First-principles data

We ran PBEsol on SnLi2 (space group Fm-3m, no. 225) and found that its average volume per atom is 22.5 A^3/atom. When In2AlGa3N6 (space group P31m, no. 157) is calculated with mBJ, the directionally averaged hole effective mass (harmonic mean) is 0.594 m0. When Sn2CuPt (space group P-3m1, no. 164) (biaxially strained by -0.8% in the (0001) plane) is calculated with PET-OMAD-S (machine-learned potential), the average volume per atom is 19.1 A^3/atom. When SnHfSr2O6 (space group I4/m, no. 87) is calculated with PBEsol (remark: without LO-TO splitting), the highest-frequency Γ mode without LO–TO splitting is 794 cm-1. We ran PET-OMat-S (machine-learned potential) on SnHfS4 (space group Pc, no. 7) and found that its lowest optical-branch frequency at the BZ center (negative for an imaginary mode) is 58.37 cm-1. When AlBNAs (space group R3m, no. 160) (biaxially strained by -2.25% in the (0001) plane) is calculated with CHGNet 0.3.0 (machine-learned potential), the average volume per atom is 12.8 A^3/atom. We ran PBEsol on ReO3-type AlF3 and found that its electron effective mass m* is 0.54 m0. When Co2Na2Ge2O7 (space group Ama2, no. 40) is calculated with PBE+U, the magnetic moment is 0.00 Bohr magnetons per atom. When cubic Laves phase Mn2Zr is calculated with AM05, the density of states within about 0.2 eV of the Fermi energy is 1.137 states/eV per atom, the spin polarization near the Fermi level is 41.24 % and the maximum local spin moment is 0.858 Bohr magnetons. When Rb2S (space group Pnma, no. 62) is calculated with PET-OMAD-S (machine-learned potential), the energy relative to the Fm-3m phase is 18.79 meV/atom. We ran WC on 2H-CuScO2 (space group P63/mmc) and found that its calculated energy band gap is 2.44 eV. In experiments on CuScO2 (phase not stated), the optical gap is 3.3 eV. When a sheet of Mo2SSe3 is calculated with PBEsol (remark: doubtful), the ionization potential is 5.33 eV. We ran MACE-MPA-0 (machine-learned potential) on Mg2Cu3O5 (space group Imm2) and found that its E_form is -1.40 eV per atom. When Ga2In6Te3Se5 (space group Pm, no. 6) (biaxially strained by -2% in the (001) plane) is calculated with MACE-MPA-0+D3(BJ) (machine-learned potential), the average volume per atom is 29.6 A^3/atom. When Cr2WMoN4 (space group Pmm2) (+1.5% biaxial strain in the (001) plane) is calculated with PBEsol, the density of states within about 0.2 eV of the Fermi energy is 0.604 states/eV per atom, the spin polarization near the Fermi level is 15.69 %, the maximum local spin moment is 1.266 Bohr magnetons, the energy difference ΔE with respect to the unstrained lattice is 9.147 meV/atom and the average in-plane stress (σxx + σyy)/2 (tensile > 0) is 10.73 GPa. We ran PBEsol on ZrAl2PbO6 (space group I-42m, no. 121) (at p = 5 GPa) and found that its lattice constant a is 5.167 angstrom, its c lattice constant is 7.545 angstrom, its density is 7.393 g/cc, its average distance from each atom to its closest neighbor is 1.981 angstrom and its mean Pb-site bond distance (CN = 20) is 2.867 angstrom.